DFT results

Task: estimate the r2SCAN+rVV10 result for rhombohedral PbY₃Bi₄Te₁₂ (space group R3m).
Answer: formation energy -0.77 eV per atom

Task: estimate the r2SCAN result for CeAl3 (space group Pm-3m).
Answer: formation energy -0.35 eV per atom

Task: estimate the r2SCAN result for BeCo2O4 (space group Pnma) (no spin).
Answer: formation energy -1.80 eV per atom

Task: estimate the r2SCANh result for La2ZnO2Te2 (space group P42/nmc).
Answer: formation energy -2.55 eV per atom